| Compound | Space group | System | Theory | Remark | Result |
|---|---|---|---|---|---|
| ordered Ta2Ge0.5Si0.5 | - | slab cut parallel to the (101) plane, t ≈ 8 Å, outermost Ge atoms replaced with Pd | GGA-PBEsol | - | mean nearest-neighbour (NN) spacing 2.576 angstrom; thickness between the outermost atoms 6.311 angstrom; distance from a substituent to the closest unsubstituted atom of the slab 2.628 angstrom |
| Cu2HfSe3 | P2_1/m | atomically thin sheet, 1L | r2SCAN+D3(BJ) | - | mean nearest-neighbour (NN) spacing 2.462 angstrom; thickness between the outermost atoms 3.445 angstrom; length of lattice vector a 3.748 angstrom; b-axis lattice constant 10.99 angstrom |
| Mg3SSe2 (010) surface | Immm | t_film = 10.7 Å | HSE | - | mean nearest-neighbour (NN) spacing 2.615 angstrom; slab thickness between the outermost nuclei 8.358 angstrom; minimum nearest-neighbour distance 2.516 angstrom |
| InPSZn (11-20) surface | R3m | t_film = 8.0 Å | HSE | - | mean nearest-neighbour (NN) spacing 2.381 angstrom; slab thickness between the outermost nuclei 6.843 angstrom; minimum nearest-neighbour distance 2.335 angstrom |
| CuBiSF2 | Cmcm | (110) surface, 3.7 Å film | HSE | - | mean nearest-neighbour (NN) spacing 2.165 angstrom; slab thickness between the outermost nuclei 2.110 angstrom; minimum nearest-neighbour distance 2.160 angstrom |
| Sc3Mo4 | I4/mmm | (100) surface, 4.8 Å film | r²SCAN | - | mean nearest-neighbour (NN) spacing 2.606 angstrom; slab thickness between the outermost nuclei 3.574 angstrom; minimum nearest-neighbour distance 2.231 angstrom |
| CsPdBr3 | C2/c | (110) surface, 12.7 Å film | r²SCAN | - | mean nearest-neighbour (NN) spacing 2.697 angstrom; slab thickness between the outermost nuclei 11.04 angstrom; minimum nearest-neighbour distance 2.446 angstrom |
| BiCa2MgSb (010) surface | Cmc2_1 | t_film = 8.7 Å | HSE | - | mean nearest-neighbour (NN) spacing 2.990 angstrom; slab thickness between the outermost nuclei 6.428 angstrom; minimum nearest-neighbour distance 2.830 angstrom |
| PdSbSr | - | slab cut parallel to the (11-20) plane, approximately 9 Å thick, indexed in the ordered unit cell, with As on the outermost Sb sites | GGA-PBEsol | - | mean nearest-neighbour (NN) spacing 2.684 angstrom; thickness between the outermost atoms 6.640 angstrom; distance from a substituent to the closest unsubstituted atom of the slab 2.428 angstrom |
| Mo3Se4Te4W | Cm | atomically thin sheet, 3 layers thick | HSE06+D3 | - | mean nearest-neighbour (NN) spacing 2.576 angstrom; thickness between the outermost atoms 17.07 angstrom; average spacing between adjacent layers 6.802 angstrom |
| Co2Fe5Mn (010) surface | Cmm2 | t_film = 3.9 Å | GGA-PBEsol | doubtful | mean nearest-neighbour (NN) spacing 2.342 angstrom; slab thickness between the outermost nuclei 1.995 angstrom; minimum nearest-neighbour distance 2.136 angstrom |
| Au3Cu | P63/mmc | (0001) surface, 11.7 Å film | r²SCAN | - | mean nearest-neighbour (NN) spacing 2.768 angstrom; slab thickness between the outermost nuclei 9.567 angstrom; minimum nearest-neighbour distance 2.747 angstrom |
| Ag2Pd3Y3 (10-11) surface | P6_3/mcm | t_film = 11.0 Å | GGA-PBEsol | - | mean nearest-neighbour (NN) spacing 2.755 angstrom; slab thickness between the outermost nuclei 9.829 angstrom; minimum nearest-neighbour distance 2.680 angstrom |
| Cu2InPd3 (010) surface | Cmmm | t_film = 12.3 Å | r²SCAN | - | mean nearest-neighbour (NN) spacing 2.591 angstrom; slab thickness between the outermost nuclei 10.65 angstrom; minimum nearest-neighbour distance 2.548 angstrom |
| Al5Co4Ta (110) surface | P4/mmm | t_film = 6.0 Å | r²SCAN | - | mean nearest-neighbour (NN) spacing 2.449 angstrom; slab thickness between the outermost nuclei 4.142 angstrom; minimum nearest-neighbour distance 2.377 angstrom |
| CKNO (11-20) surface | R3m | t_film = 8.3 Å | HSE | - | mean nearest-neighbour (NN) spacing 1.574 angstrom; slab thickness between the outermost nuclei 6.231 angstrom; minimum nearest-neighbour distance 1.180 angstrom |
| TiRu3P2 | Pmc21 | (010) surface, 20.4 Å film | r²SCAN | - | mean nearest-neighbour (NN) spacing 2.333 angstrom; slab thickness between the outermost nuclei 18.81 angstrom; minimum nearest-neighbour distance 2.214 angstrom |
| Al4Ir2LaPd (10-10) surface | R-3m | t_film = 6.1 Å | r²SCAN | - | mean nearest-neighbour (NN) spacing 2.515 angstrom; slab thickness between the outermost nuclei 7.322 angstrom; minimum nearest-neighbour distance 2.400 angstrom |
| CdGa2GeO6 (001) surface | C2/c | t_film = 7.9 Å | r²SCAN | - | mean nearest-neighbour (NN) spacing 1.861 angstrom; slab thickness between the outermost nuclei 7.149 angstrom; minimum nearest-neighbour distance 1.741 angstrom |
| Nb5VW4 (101) surface | P4/mmm | t_film = 6.3 Å | r²SCAN | - | mean nearest-neighbour (NN) spacing 2.628 angstrom; slab thickness between the outermost nuclei 5.251 angstrom; minimum nearest-neighbour distance 2.512 angstrom |
| In2IrLa (010) surface | Cmcm | t_film = 5.1 Å | r²SCAN | - | mean nearest-neighbour (NN) spacing 2.846 angstrom; slab thickness between the outermost nuclei 3.599 angstrom; minimum nearest-neighbour distance 2.827 angstrom |
| CdHgTe4Zn2 (010) surface | Cm | t_film = 11.1 Å | HSE | - | mean nearest-neighbour (NN) spacing 2.675 angstrom; slab thickness between the outermost nuclei 9.548 angstrom; minimum nearest-neighbour distance 2.580 angstrom |
| Al6Ti (100) surface | C2/m | t_film = 9.5 Å | r²SCAN | - | mean nearest-neighbour (NN) spacing 2.736 angstrom; slab thickness between the outermost nuclei 8.348 angstrom; minimum nearest-neighbour distance 2.721 angstrom |
| CrB-type YSi | Cmcm | (001) surface, 11.4 Å film | r²SCAN | - | mean nearest-neighbour (NN) spacing 2.698 angstrom; slab thickness between the outermost nuclei 9.729 angstrom; minimum nearest-neighbour distance 2.396 angstrom |
| Au2MgMn (110) surface | P4/mmm | t_film = 11.3 Å | GGA-PBEsol | - | mean nearest-neighbour (NN) spacing 2.721 angstrom; slab thickness between the outermost nuclei 9.227 angstrom; minimum nearest-neighbour distance 2.657 angstrom |
| Na (111) surface | Im-3m | t_film = 14.5 Å | r²SCAN | - | mean nearest-neighbour (NN) spacing 3.584 angstrom; slab thickness between the outermost nuclei 13.23 angstrom; minimum nearest-neighbour distance 3.567 angstrom |
| CuNi (100) surface | Pnma | t_film = 10.5 Å | GGA-PBEsol | - | mean nearest-neighbour (NN) spacing 2.429 angstrom; slab thickness between the outermost nuclei 8.819 angstrom; minimum nearest-neighbour distance 2.378 angstrom |
| ordered Hg0.25Zn0.75S (11-20) surface | P3m1 | t_film = 3.9 Å | HSE | - | mean nearest-neighbour (NN) spacing 2.281 angstrom; slab thickness between the outermost nuclei 2.671 angstrom; minimum nearest-neighbour distance 2.254 angstrom |
| SrTiO3 | P21/m | (010) surface, 7.7 Å film | HSE | - | mean nearest-neighbour (NN) spacing 1.912 angstrom; slab thickness between the outermost nuclei 5.929 angstrom; minimum nearest-neighbour distance 1.717 angstrom |
| Br2Mn | P6_3mc | atomically thin sheet, 3 layers thick | rev-vdW-DF2 | - | mean nearest-neighbour (NN) spacing 2.683 angstrom; thickness between the outermost atoms 15.58 angstrom; average spacing between adjacent layers 6.270 angstrom |
| Ni5Al3 | Pbam | (100) surface, 7.4 Å film | r²SCAN | - | mean nearest-neighbour (NN) spacing 2.369 angstrom; slab thickness between the outermost nuclei 6.468 angstrom; minimum nearest-neighbour distance 2.345 angstrom |
| Cu2GaLaSn (100) surface | P4/nmm | t_film = 10.9 Å | r²SCAN | - | mean nearest-neighbour (NN) spacing 2.660 angstrom; slab thickness between the outermost nuclei 9.308 angstrom; minimum nearest-neighbour distance 2.441 angstrom |